DFT results

Q: What does PET-OMat-S (machine-learned potential) give for the (10$\bar{1}$0) face of molybdenum monocarbide (MoC) [P6$_3$/mmc] (t$_{film}$ = 5.0 Å)?
A: The surface energy is 2.14 J/m².

Task: estimate the DFT (PBEsol) result for the (110) face of NiPtFe$_2$ [Pmmm] (t$_{film}$ = 6.3 Å).
Answer: surface energy 2.23 J/m²

Q: What does PBE+D3 give for the (11$\bar{2}$0) face of cesium dichloroiodate (CsICl$_2$) [R$\bar{3}$m] (t$_{film}$ = 9.0 Å) (remark: doubtful: it includes the strain energy of another functional's geometry)?
A: The surface energy is 0.16 J/m².

Q: What does PET-OMAD-S (machine-learned potential) give for the (11$\bar{2}$0) face of CuPt-ordered AlGaAs$_2$ (t$_{film}$ = 8.1 Å)?
A: The surface energy is 0.71 J/m².

Task: estimate the rigid-ion Morse (force field) result for the (001) surface of rock-salt BaO [Fm-3m] (8.4 Å film).
Answer: surface energy 0.58 J/m²

Q: What does RPBE give for the (110) face of CsCl-type ruthenium monosilicide (t$_{film}$ = 12.4 Å) (remark: doubtful: it includes the strain energy of another functional's geometry)?
A: The surface energy is 1.31 J/m².

Q: What does DFT (PBEsol) give for the (11$\bar{2}$0) face of NiPtTi$_2$Ge$_2$ [R3m] (t$_{film}$ = 4.1 Å)?
A: The surface energy is 2.07 J/m².

Q: What does AM05 give for the (101) face of dizirconium silicide (Zr$_2$Si) [I4/mcm] (t$_{film}$ = 10.3 Å) (remark: doubtful: it includes the strain energy of another functional's geometry)?
A: The surface energy is 2.27 J/m².

Q: What does PET-OMat-S (machine-learned potential) give for the (100) face of Co$_4$Ru$_3$ [C2/m] (t$_{film}$ = 12.4 Å)?
A: The surface energy is 2.42 J/m².

Q: What does DFT (PBEsol) give for the (010) face of M'-type yttrium orthotantalate (t$_{film}$ = 5.4 Å)?
A: The surface energy is 0.69 J/m².

Task: estimate the DFT (PBEsol) result for the (110) face of TiTaC$_2$ [P4/mmm] (t$_{film}$ = 6.6 Å).
Answer: surface energy 1.77 J/m²

Task: estimate the PET-OMAD-S (machine-learned potential) result for the (110) face of zircon-type yttrium vanadate (t$_{film}$ = 7.5 Å).
Answer: surface energy 0.82 J/m²